When a Ga atom (bonded to 4 O at 1.81 to 1.95 Å) in low-density a-InGaZnO<sub>4</sub> model with ρ = 4.75 g·cm⁻³ (defect-free, quenched sample 1) is calculated with LAK on r2SCAN geometries (remark: such values missed their lab check; a learned potential made the glass), the C_Q (e²qQ/h) of ⁷¹Ga is 24.9 MHz.